Computed values

r²SCAN gives rhombohedral Ir₂Pt₃ (R-3m) a calculated band gap of 0.0 eV.
r²SCAN gives a (101)-oriented tetragonal Pt₂CuAl surface (P4/mmm) a work function of 4.8 eV.